Calculated properties

When PtTi [Pnma] is calculated with PBEsol, the formation energy is -0.9 eV per atom.
We ran r2SCAN on Cu2CrSiSe4 [Pmn21] and found that its net magnetic moment μ is 0.5 μ_B/atom.
When CdBi2S4 [R-3m] (+0.75% uniaxial strain along [1-100]) is calculated with r2SCAN+D3(BJ), the mean atomic volume is 24 Å3/atom.
We ran rVV10 on Si6H12N3OP [R3m] and found that its incompressibility is 12 GPa.
We ran LDA on Sr2Pt3Ag4 [Fmmm] and found that its DOS near E_F (about ±0.2 eV) is 0.318 states/eV per atom.
When CuAlSe2 [P42/m] is calculated with SCAN, the direction-averaged hole mass m_h (harmonic mean) is 0.958 m0.
We ran WC on CaZn7O12 [Im-3] and found that its mean atomic volume is 10 Å3/atom.
We ran PET-OMat-S (machine-learned potential) on Sc2MnCuSi4 [Amm2] and found that its incompressibility is 106 GPa.
When TiPdCuIn [F-43m] is calculated with LAK, the DOS near E_F (about ±0.2 eV) is 0.498 states/eV per atom and the average v_F is 3.492 10⁵ m/s.
We ran HSE06 on MgB2Se4 [I4/m] and found that its formation energy is -0.4 eV per atom.
We ran r2SCAN+D3(BJ) on monoclinic CBr4 [C2/c] and found that its electron effective mass m* is 2.94 m0.
When TeO2Br2 [P4/mmm] is calculated with r2SCAN, the formation energy is -0.5 eV per atom.
We ran GFN1-xTB (tight binding) on SiBi4Te7 [P-3m1] (at 2 GPa) and found that its mean atomic volume is 28 Å3/atom.
When Sc8Ru6CoRh [Cmmm] (uniaxially strained by +3% along [010]) is calculated with PET-OMAD-S (machine-learned potential), the mean atomic volume is 16 Å3/atom.
When CO2 [P42/mnm] (2 GPa) is calculated with SCAN+rVV10, the electron effective mass m* is 0.83 m0.
When TiCu4Cd [F-43m] (using the ZrCu4Cd cell parameters) is calculated with MACE-MPA-0 (machine-learned potential), the longitudinal acoustic velocity (polycrystalline average) is 4.223 km s⁻¹, the isotropic aggregate V_S is 2.320 km s⁻¹ and the Debye temperature from elastic wave velocities is 314.6 K.
We ran r2SCAN+D3(BJ) on C6H5BrN2 [P-1] (1 GPa) and found that its computed band gap is 2.1 eV.
When C48H20Cl4 [P-1] (2 GPa) is calculated with DD-r2SCANH, the computed E_g (direct) is 3.253 eV.
When Ca2Pt2GaSn3 [Cm] (1.5 GPa) is calculated with r2SCAN, the a-axis lattice constant is 10.71 angstrom, the cell parameter along the b axis is 4.380 angstrom, the unit-cell parameter c is 7.304 angstrom, the calculated density is 8.683 g/cc, the ⟨d_NN⟩ is 2.771 angstrom and the shortest Ca–neighbor distance in the first coordination shell is 2.949 angstrom.
We ran PBEsol on θ-Al2O3 [C2/m] and found that its electron effective mass m* is 0.37 m0.
We ran WC on CoGe2 [Cmce] and found that its DOS near E_F (about ±0.4 eV) is 0.462 states/eV per atom.
When CaCoS2O8 [C2/m] (+1% [100] uniaxial strain, lateral dimensions fixed) is calculated with HSE06, the computed band gap is 5.0 eV.
We ran PET-OMat-S (machine-learned potential) on Ba5Se2S2Te [Immm] and found that its formation energy is -2.0 eV per atom.
We ran rev-vdW-DF2 on Mg2Au2Ga [P4/mbm] (remark: doubtful: it includes the strain energy of another functional's geometry) and found that its relative total energy (Immm phase taken as zero) is -15.80 meV atom⁻¹.
When Mg2InSbO6 [R3] (uniaxially strained by -1% along [0001]) is calculated with HSE06, the mean atomic volume is 11 Å3/atom.
We ran SevenNet-l3i5 (machine-learned potential) on Ta2FeCo2 [Immm] and found that its mean atomic volume is 14 Å3/atom.
We ran PET-MAD-S 1.6+D3(BJ) (machine-learned potential) on CsMg2Cd2As3 [P4mm] and found that its formation energy is -0.6 eV per atom.
We ran PBEsol+SOC on GdCuSTe [R-3m] (uniaxially strained by -1% along [0001]) and found that its maximum atom-resolved spin moment is 6.703 μB and its maximum absolute site-resolved orbital moment m_orb is 0.066 μB.
When In3N2Sb [P31m] (uniaxially strained by +1% along [0001]) is calculated with HSE06, the computed band gap is 0.0 eV.
We ran PBEsol on In2Al2SeS3 [C2/m] (C2/m order with 40% unlike pairs) and found that its mean atomic volume is 26 Å3/atom.
When Hg3ZnS2Se2 [P3m1] (uniaxially strained by +0.5% along [1-100]) is calculated with LDA, the mean atomic volume is 25 Å3/atom.
When NaGaTe2 [P-4m2] (+0.5% biaxial strain parallel to (001)) is calculated with PBEsol, the median of the energy distribution of optical transitions is 4.006 eV, the elastic strain energy is 0.170 meV atom⁻¹ and the average in-plane stress (σ_xx + σ_yy)/2 (tensile > 0) is 0.238 GPa.